First-principles data

| compound | system | method | remark | ΔETS (vs. separated reactants) [eV] | transition-state energy relative to the adsorbed state [eV] | change in transition-state energy on inhibition, inhibited minus uninhibited, most favourable site on each surface [eV] | reaction energy from the separated reactants to the adsorbed products [eV] | ΔE_rxn (separated reactants → separated products) [eV] |
|---|---|---|---|---|---|---|---|---|
| a-SiO2 (4.1 OH/nm²) | reaction O-H* + Ru(EtCp)(NC4H4) → O-Ru(EtCp)* + pyrrole (Ru(EtCp)(NC4H4) = (ethylcyclopentadienyl)(pyrrolyl)ruthenium) at a full inhibitor layer of acetic acid (bound by AcOH + OH* → C2H3O2* + H2O; 3.4 per nm²), less one molecule per cell,, 1.45 nm² supercell | optB88-vdW//r2SCAN+rVV10 | not checked against measurements; one patch of a glass that a learned potential made; the slab has a lower form | -0.08 | 1.23 | 0.70 | -0.30 | 0.37 |